Computed values

1. CoAl3 (P6_3/mmc): DFT-PBEsol lowest zone-center optical phonon frequency (negative if imaginary) 121.9 cm^-1
2. ZrV3C4 (Pmm2), on the lattice of TiV3C4: DFT-r2SCAN mean density of states in a window of roughly ±0.2 eV centred on EF 0.450 states/eV per atom
3. ordered Sr0.75Ca0.25Se2 (P2), uniaxially strained by +0.8% along [001]: DFT-HSE06 unit-cell parameter a 8.754 Å, unit-cell edge length b 4.687 Å, c 9.336 Å, volumetric mass density 4.519 g/cm³, average nearest-neighbour interatomic distance 2.648 Å, shortest Se nearest-neighbour distance 2.409 Å
4. BaTiO3 (R-3): HSE03 calculated band gap Eg 4.96 eV [measured: BaTiO3 (P4mm): band gap 3.2 eV (undoped)]